According to SevenNet-0 (machine-learned potential), InPd3Hf2 (P-3m1, no. 164) has a lowest optical phonon at the zone centre (negative if imaginary) of 18.33 cm⁻¹.
According to HSE06 hybrid DFT, substitutional Sc on the Mg site in MoMgF5 (C2/c, no. 15) (1 in 4) (remark: not the ground state; doubtful: the k-mesh, or the interpolation on it, may be too coarse) has a calculated gap between filled and empty levels of 0.097 eV.